Computed values

wolframite-type gallium niobate by PBEsol, fully quasi-harmonic => mean linear thermal expansion at 300 K in the full quasi-harmonic approximation by PBEsol 5.8 10⁻⁶/K
Ta₃C₂N [R3̄m] by DFT-PBEsol => mean linear thermal expansion at 300 K in the full quasi-harmonic approximation by PBEsol 5.2 10⁻⁶/K, share of the other modes' expansion at 300 K that stiffening modes cancel, by PBEsol 0.0 %